DFT results

lenaite (AgFeS2), temp. 300 K
functional: DFT (r2SCAN)
lattice thermal conductivity: 1.2 W/mK
isotopically pure κph: 1.2 W/mK
lattice thermal conductivity at a grain size of 100 nm: 0.83 W/mK
phonon thermal diffusivity: 0.66 mm²/s
constant-volume volumetric heat capacity ρc_v: 1.82 MJ/(m³ K)
heat-capacity-weighted relative anharmonic linewidth (% of phonon frequency): 4.8

Y2CuZnAs2O2 (P-4m2, No. 115), temp. 600 K
functional: DFT (r2SCAN)
remark: metallic, and in good metals electrons carry most of the heat; the lattice part leaves out scattering by electrons, so may be too high
phonon thermal conductivity in the a direction inside one 100 nm grain: 2.6 W/mK
grain-interior phonon thermal conductivity parallel to b at 100 nm grain size: 2.6 W/mK
intragranular κ_lat along the c axis (grain size 100 nm): 0.47 W/mK

Nb2O3 (R-3, No. 148)
functional: r2SCAN+SOC
remark: The undoped crystal's own electrons and holes change the coefficient by 10 μV/K or more up to 10¹⁸ per cm³ at 300 K, up to 10²⁰ at 600 K and up to 10²⁰ at 900 K, and the second set's often at heavier doping and lower temperature too. Those values hang on the gap, and on giving electrons and holes the same relaxation time. r2SCAN usually makes a gap too narrow. HSE06 gives these bands a gap of 0.49 eV
Seebeck coefficient S (undoped, DOS scattering, 300 K): 400 μV K⁻¹
Seebeck coefficient S (undoped, DOS scattering, 600 K): 207 μV K⁻¹
Seebeck coefficient S (undoped, DOS scattering, 900 K): 142 μV K⁻¹

Bi2MgSe4 (R-3m, No. 166), electrons as charge carriers
functional: r2SCAN+SOC
remark: The undoped crystal's own electrons and holes change the coefficient by 10 μV/K or more up to 10¹⁸ per cm³ at 600 K and up to 10¹⁹ at 900 K, and the second set's often at heavier doping and lower temperature too. Those values hang on the gap, and on giving electrons and holes the same relaxation time. r2SCAN usually makes a gap too narrow. HSE06 gives these bands a gap of 0.51 eV
S (600 K, doping 1e+18 cm⁻³): -345 μV K⁻¹
S (600 K, doping 1e+19 cm⁻³): -210 μV K⁻¹
S (600 K, doping 1e+20 cm⁻³): -77 μV K⁻¹

Ca4NiO6 (R-3c)
functional: r2SCAN+U
1D u_rms(Ca) at 298 K: 0.076 angstrom
1D u_rms(Ni) at 298 K: 0.055 angstrom
1D u_rms(O) at 298 K: 0.077 angstrom

Nb3N2 (R-3c)
functional: DFT (r2SCAN)
superconducting gap Δ: 1.2 meV
relative width of the superconducting gap distribution: 19 %
London magnetic penetration depth: 66 nm
SC coherence length (ξ): 36 nm
phonon-enhanced Sommerfeld coefficient: 11 mJ/(K² mol of formula units)
density of states at the Fermi level for both spins: 0.54 per eV per atom

LiBa2ReN4 (P21/m, No. 11), temp. 600 K
functional: DFT (r2SCAN)
phonon thermal conductivity in the a direction inside one 100 nm grain: 1.1 W/mK
grain-interior phonon thermal conductivity parallel to b at 100 nm grain size: 1.8 W/mK
intragranular κ_lat along the c axis (grain size 100 nm): 1.1 W/mK

orthorhombic CsAgCl2
functional: r2SCAN+rVV10
Ag–Cl nearest-neighbor distance: 2.52 angstrom
Cs–Cl nearest-neighbor distance: 3.45 angstrom

D019 TiAl3
functional: DFT (r2SCAN)
root mean square electron velocity on the Fermi surface: 0.48 ×10⁶ m/s
Allen–Dynes logarithmically averaged phonon energy: 26 meV
root-mean-square phonon energy ħω_2 weighted by electron–phonon coupling: 29 meV
λ⟨ω²⟩: 360 meV²
energy below which phonons contribute 50% of the EPC constant λ: 26 meV
high-energy cut-off of the phonon spectrum: 46 meV

CaLaCrSnO6 (Pc, No. 7)
functional: r2SCAN+U and HSE06
frequency of the highest polar LO mode: 718 1/cm

ZrCuSiAs-type LaZnAsO
functional: DFT (r2SCAN)
1D u_rms(La) at 298 K: 0.077 angstrom
1D u_rms(Zn) at 298 K: 0.106 angstrom
1D u_rms(As) at 298 K: 0.090 angstrom
1D u_rms(O) at 298 K: 0.085 angstrom

AgNiInF6 (P-31c), at 300 K
functional: r2SCAN+U
phonon thermal conductivity in the a direction inside one 100 nm grain: 1.6 W/mK
grain-interior phonon thermal conductivity parallel to b at 100 nm grain size: 1.6 W/mK
intragranular κ_lat along the c axis (grain size 100 nm): 0.85 W/mK